## aluminum niobate (AlNbO₄) (P2/c), (001)-oriented surface, film 12.2 angstroms in thickness
DFT-LDA results
remark: doubtful: it includes the strain energy of another functional's geometry
surface energy: 1.75 J/m²

## MoCu(110) (P4/mmm), film 3.6 angstroms in thickness
HSE06 hybrid DFT results
remark: doubtful: it includes the strain energy of another functional's geometry
surface energy: 1.89 J/m²

## Au₃Ag₃In₂(112̄0) (P3m1), film 5.9 angstroms in thickness
HSE06 hybrid DFT results
remark: doubtful: it includes the strain energy of another functional's geometry
surface energy: 0.62 J/m²

## Ca₂LuSbO₆(112̄0) (R3̄), film 5.7 angstroms in thickness
HSE06 hybrid DFT results
surface energy: 1.16 J/m²

## Mg₄Pt₂PdAu(101̄0) (R3̄m), film 5.2 angstroms in thickness
r2SCAN meta-GGA results
surface energy: 1.33 J/m²

## La₆Co₂Ni(112̄0) (P3̄1m), film 10.3 angstroms in thickness
mBEEF results
remark: doubtful: it includes the strain energy of another functional's geometry
surface energy: 0.75 J/m²

## ordered Mg₀.₅Hg₀.₅S(112̄0) (R3̄m), film 5.9 angstroms in thickness
HSE06 hybrid DFT results
surface energy: 0.32 J/m²

## Ca2PdAu (P21/m), (010) surface, 4.5 Å film
SevenNet-0 (machine-learned potential) results
surface energy: 0.60 J/m²

## Ta2AuAl (P4/mmm), (110) surface, 4.0 Å film
r2SCAN+rVV10 results
remark: doubtful: it includes the strain energy of another functional's geometry
surface energy: 2.27 J/m²

## Ca3PdGa3Ge2 (P-62m), (10-10) surface, 17.9 Å film
DFT (PBEsol) results
surface energy: 1.04 J/m²

## Y₃RhAl₃Sn₂(101̄0) (P6̄2m), film 6.2 angstroms in thickness
r2SCAN+SOC results
remark: doubtful: it includes the strain energy of another functional's geometry
surface energy: 1.11 J/m²

## CeRu₂P₂(100) (I4/mmm), film 8.0 angstroms in thickness
r2SCAN+SOC results
remark: doubtful: it includes the strain energy of another functional's geometry
surface energy: 1.57 J/m²

## Rb₂YScS₄(112̄0) (P3̄m1), film 9.8 angstroms in thickness
r2SCAN meta-GGA results
surface energy: 0.60 J/m²

## TaNb3Ru4 (P4/mmm), (110) surface, 6.4 Å film
HSE12s results
remark: doubtful: it includes the strain energy of another functional's geometry
surface energy: 2.63 J/m²

## Li2ZnGeO4 (Pmn21), (110) surface, 8.2 Å film
HSE06 hybrid DFT results
surface energy: 0.72 J/m²

## InAl₂Sb₃(010) (Cc), film 6.7 angstroms in thickness
r2SCAN meta-GGA results
surface energy: 0.59 J/m²

## PdZn5 (Cmmm), (010) surface, 11.5 Å film
PET-MAD-S 1.6 (machine-learned potential) results
surface energy: 1.19 J/m²

## Y₃IrAg₂(101̄0) (P3̄m1), film 8.6 angstroms in thickness
PET-OMat-S (machine-learned potential) results
surface energy: 0.93 J/m²

## CaMgZn₂Al(100) (I4̄m2), film 10.5 angstroms in thickness
r2SCAN meta-GGA results
surface energy: 1.00 J/m²

## Ti₂Te₃(001) (C2/m), film 17.3 angstroms in thickness
DFT (PBEsol) results
surface energy: 0.54 J/m²

## CuAuSn (F-43m), (110) surface, 4.3 Å film
r2SCAN meta-GGA results
surface energy: 0.87 J/m²

## Au₄In(100) (I4/m), film 6.6 angstroms in thickness
r2SCAN meta-GGA results
surface energy: 0.86 J/m²

## KTlO₂(112̄0) (R3̄m), film 5.2 angstroms in thickness
SevenNet-0 (machine-learned potential) results
surface energy: 0.52 J/m²

## TiTa(100) (P4/nmm), film 8.2 angstroms in thickness
r2SCAN meta-GGA results
surface energy: 2.09 J/m²

## Sc₃CoZn₂(110) (P4/mmm), film 6.8 angstroms in thickness
HSE06 hybrid DFT results
remark: doubtful: it includes the strain energy of another functional's geometry
surface energy: 1.58 J/m²

## CeNiZn(101̄0) (P6̄2m), film 17.8 angstroms in thickness
MACE-MPA-0 (machine-learned potential) results
surface energy: 1.26 J/m²

## HfTi₂O(100) (Cmmm), film 4.6 angstroms in thickness
DFT (PBEsol) results
surface energy: 2.01 J/m²

## Ga₂GeTe(110) (I4̄2d), film 8.4 angstroms in thickness
r2SCAN meta-GGA results
surface energy: 0.60 J/m²

## LaY₂RhPd₂Sn₃(010) (Amm2), film 6.5 angstroms in thickness
r2SCAN meta-GGA results
surface energy: 1.30 J/m²

## K₂AuCoO₄(010) (Amm2), film 11.1 angstroms in thickness
r2SCAN meta-GGA results
surface energy: 0.26 J/m²

## PbClBr(110) (Pnma), film 5.9 angstroms in thickness
DFT (PBEsol) results
surface energy: 0.16 J/m²

## LiTaCoAl (F-43m), (110) surface, 4.2 Å film
DFT (PBEsol) results
surface energy: 2.19 J/m²